DFT results

| crystal | case | functional | remark | result |
|---|---|---|---|---|
| clean (110) surface of Mo | reaction MoCl4* → MoCl3* + Cl* (further dissociation; following MoCl5 → MoCl4* + Cl*; the grafted Mo is bonded to four Mo of the surface), surface supercell of 1.12 nm² | r2SCAN+rVV10 | not checked against measurements; other bonds change too | reaction energy -0.53 eV |
| *MoO₂(NH₂)Cl → *MoO₂Cl + *NH₂ on β-Mo₂N(001) (Mo/N-terminated) | - | r2SCAN+rVV10//rev-vdW-DF2 | this method puts whole depositions too far uphill | surface reaction energy ΔE, each adsorbate in its own cell 0.88 eV |
| reaction SiClI* → SiI* + Cl* on Ru/Si-terminated CsCl-type RuSi(110) | - | r2SCAN+rVV10//rev-vdW-DF2 | not checked against measurements | surface reaction energy ΔE, each adsorbate in its own cell 0.39 eV |
| bare Co(0001) | reaction Ru(EtCp)2 → C14H17Ru* + H* (by C-H scission; Ru(EtCp)2 = bis(ethylcyclopentadienyl)ruthenium) at a full inhibitor layer of ethanol (bound by EtOH → C2H5O* + ½ H2; 5.4 per nm²), 1.47 nm² cell | r2SCAN+rVV10 | not checked against measurements; a product has no bond to the surface, and might desorb; the inhibitors move aside, over an unknown barrier | ΔE_rxn (separated reactants → adsorbed products) 1.49 eV |